First-principles data

formula & space group & theory & computed band gap [eV] \\
\hline
Sn2ZnMg3Ge2N8 & No. 1 & HSE06@PBE & 2.5 \\